Task: estimate the r²SCAN result for Sr2RhHfO6 (P2_1/c).
Answer: density ρ 7.16 g cm⁻³, energy relative to competing phases 0 meV/atom, energy of cohesion 6.00 eV/atom and DOS at the Fermi level 0.39 per eV per atom

Q: What does r²SCAN+rVV10 give for Y4ZnTe3 (Cmmm)?
A: The density ρ is 5.92 g cm⁻³, the energy relative to competing phases is 27 meV/atom, the energy of cohesion is 4.60 eV/atom and the DOS at the Fermi level is 0.33 per eV per atom.